DFT results

Q: What does r2SCAN give for Zr$_5$Sc$_3$Pb$_8$ [No. 8]?
A: The mean distance from Sc to its 5 nearest neighbours is 2.978 Å and the mean distance from Zr to its 5 nearest neighbours is 2.993 Å.